According to LDA, Sr4MoO6 [R-3c] has a DOS near EF (about ±0.4 eV) of 0.361 states/eV per atom, a spin polarisation near the Fermi level of 57.22 % and a highest spin magnetic moment among all atomic sites of 1.301 Bohr magnetons.

At the vdW-DF-cx level, an oxygen atom occupying a nitrogen lattice site (site 4 of 4) in TaNb6C3N4 [Cm] (on 1 of 12 sublattice sites) shows a DOS near EF (about ±0.4 eV) of 0.456 states/eV per atom.

At the r²SCAN level, WB2 [C2/m] shows a DOS near EF (about ±0.4 eV) of 0.267 states/eV per atom.

At the HISS level, neutral antisite aluminum on the cobalt sublattice (next to 12 Co) in Co7Al [Fm-3m] (32 atoms/cell) (remark: doubtful: the cells may be in different spin or electronic states, so their differences needn't come from the stated change) shows a DOS near EF (about ±0.4 eV) of 0.200 states/eV per atom, a spin polarisation near the Fermi level of 16.93 %, a cell spin magnetic moment of 44 Bohr magnetons and a highest spin magnetic moment among all atomic sites of 1.847 Bohr magnetons.

At the LDA level, Ge substituting for Si in SrIrSi [P213] (1 in 8) shows a DOS near EF (about ±0.4 eV) of 0.593 states/eV per atom.

At the HSE06 level, Pt5Cu7 [C2/m] shows a DOS near EF (about ±0.4 eV) of 0.357 states/eV per atom.

According to WC, B11 TiAu [P4/nmm] has a DOS near EF (about ±0.4 eV) of 0.610 states/eV per atom.

According to HSE06, neutral antisite platinum on the yttrium sublattice in YRhPt2 [P4/mmm] (32 atoms/cell) has a DOS near EF (about ±0.4 eV) of 0.696 states/eV per atom.

According to r2SCAN+D3(BJ)-ATM, a neutral P vacancy in SrAuP [I-4m2] (30-atom cell) has a DOS near EF (about ±0.4 eV) of 0.214 states/eV per atom.

According to PBEsol, VWRhPt [Pmmm] has a DOS near EF (about ±0.4 eV) of 0.635 states/eV per atom.

According to r²SCAN, Pt5AgSi [P4/mmm] has a DOS near EF (about ±0.4 eV) of 0.681 states/eV per atom.

At the TM level, a silicon atom occupying an aluminum lattice site in ZrNbAlC [P-3m1] (on 1 of 8 sublattice sites) shows a DOS near EF (about ±0.4 eV) of 0.377 states/eV per atom.

According to r²SCAN, a neutral carbon vacancy (next to 1 Ta and 5 Ti) in TaTi3C4 [Cmmm] (48 atoms/cell) has a DOS near EF (about ±0.4 eV) of 0.224 states/eV per atom.

At the PBEsol level, a neutral Ge vacancy (4-fold site) in Ba2Pt4NiGe3 [P-4m2] (30-atom cell) shows a DOS near EF (about ±0.4 eV) of 0.708 states/eV per atom.

According to r²SCAN, a carbon atom occupying a nitrogen lattice site in inverse perovskite Sc3InN (on 1 of 8 sublattice sites) has a DOS near EF (about ±0.4 eV) of 0.432 states/eV per atom.

At the LDA level, Hf3Rh2In3 [P31m] shows a DOS near EF (about ±0.4 eV) of 0.475 states/eV per atom.